Simulation summary

r2SCAN meta-GGA predicts that SnCoY [Pnma] (ISPIN = 1) has a mean atomic volume of 20.1 Å³ per atom.
r2SCAN meta-GGA gives VTi₂O₅ [C2/c] a mean atomic volume of 10.6 Å³ per atom.